## Cs3Pm2BiSe6 (space group C2/m, No. 12)
r2SCAN+rVV10 results
electron effective mass: 0.61 electron masses

## Na3Mg2MoO6 (space group C2/m, No. 12)
r2SCAN+U results
electron effective mass: 5.50 electron masses